First-principles data

| formula | symmetry | theory | ΔE_f [eV atom⁻¹] |
|---|---|---|---|
| ErSi | Cmcm | optB88-vdW | -0.80 |
| gadolinium iron borate (GdFe₃(BO₃)₄) | R32 | vdW-DF3-opt2 | -2.25 |
| L12 Pd₃La | - | HSE06+D3 | -1.02 |
| Cr₂Sr₃O₈ | R3̄m | PBE+U | -2.63 |